## C8H6Br2HgN4 (space group P21/c)
hybrid DFT (HSE06) results
calculated band gap: 3.14 eV

## Cu2MnF8 (space group I-42m)
hybrid DFT (HSE06) results
calculated band gap: 0.00 eV